Simulation summary

Within PBEsol ΔSCF on r2SCAN+rVV10 geometries, a P atom (bonded to 3 H, and to Al of the surface) of intact adsorbed PH3 on non-crystalline Al2O3 carrying 7.2 fluorine atoms per nm² of surface (adsorbed at an areal density of 0.90/nm²) (remark: its lab check passed, but had no case like this; one small patch, and a learned potential made the glass; the surface is metastable, as it has a lower form) is found to have a core-level P 2p3/2 binding energy (from the vacuum level of the adsorbate-free surface, calibrated to one measured line) of 138.32 eV. A P atom (bonded to 2 Ni and 2 Al of the surface) of reacted PCl3 (split into P (on Al and Ni) and 3 × Cl (on Al and Ni)) on clean NiAl(110) surface (adsorbed at an areal density of 1.08/nm²) was studied in r2SCAN ΔSCF on r2SCAN+rVV10 geometries (remark: its lab check passed, but had no case like this; other products may be lower), where its core-level P 2p3/2 binding energy (from the Fermi level, calibrated to one measured line) equals 127.85 eV. A P atom (bonded to 3 H, and to Ir of the surface) of intact adsorbed PH3 on bare Ir(111) surface (adsorbed at an areal density of 0.98/nm²) was studied in r2SCAN ΔSCF on r2SCAN+rVV10 geometries (remark: its lab check passed, but had no case like this; at best metastable, as a reacted form is lower), where its core-level P 2p3/2 binding energy (from the Fermi level, calibrated to one measured line) equals 130.85 eV. Within PBEsol ΔSCF on r2SCAN+rVV10 geometries, a P atom (bonded to 3 H, and to Si of the surface) of intact adsorbed PH3 on clean Si(100)-p(2×2) surface with asymmetric dimers (adsorbed at an areal density of 0.85/nm²) (remark: its lab check passed, but had no case like this) is found to have a core-level P 2p3/2 binding energy (from the vacuum level of the adsorbate-free surface, calibrated to one measured line) of 136.75 eV. A surface P atom (bonded to 3 In, and to F of the adsorbate; 0.4 Å below the adsorbate-free surface's top heavy atom) beside reacted XeF2 (split into Xe (with no bond to the surface), F (on P) and F (on In)) on clean InP(110) surface (adsorbed at an areal density of 0.68/nm²) was studied in r2SCAN ΔSCF on r2SCAN+rVV10 geometries (remark: its lab check passed, but had no case like this; other products may be lower), where its core-level P 2p3/2 binding energy (from the vacuum level of the adsorbate-free surface, calibrated to one measured line) equals 135.25 eV, its core-level P 2p3/2 binding-energy shift (relative to the substrate's own line) equals 1.93 eV, its initial-state part of the P 2p3/2 shift (relative to the substrate's own line) equals 1.47 eV and its final-state (screening) part of the P 2p3/2 shift (relative to the substrate's own line) equals 0.46 eV. A P atom (bonded to 3 C and Au) of gaseous trimethyl(trimethylphosphine)gold (AuMe3(PMe3)) (molecule in isolation) was studied in RPBE ΔSCF on r2SCAN+rVV10 geometries (remark: its lab check passed, but lacked some of these elements), where its core-level P 2p3/2 binding energy (from the vacuum level, calibrated to one measured line) equals 136.76 eV and its core-level P 2p3/2 binding-energy shift (relative to P bonded to 3 H in gaseous PH3) equals -0.28 eV. A P atom (bonded to 3 F and Ni; one of 4 alike) of gaseous tetrakis(trifluorophosphine)nickel (Ni(PF3)4) (molecule in isolation) was studied in HSE06 ΔSCF on r2SCAN+rVV10 geometries (remark: its lab check passed, but lacked some of these elements), where its core-level P 2p3/2 binding energy (from the vacuum level, calibrated to one measured line) equals 141.40 eV and its core-level P 2p3/2 binding-energy shift (relative to P bonded to 3 H in gaseous PH3) equals 4.36 eV. A P atom (bonded to 3 O) of gaseous triethoxyphosphine (P(OEt)3) (isolated molecule) was studied in RPBE ΔSCF on r2SCAN+rVV10 geometries, where its core-level P 2p3/2 binding energy (from the vacuum level, calibrated to one measured line) equals 137.73 eV and its core-level P 2p3/2 binding-energy shift (relative to P bonded to 3 H in gaseous PH3) equals 0.69 eV.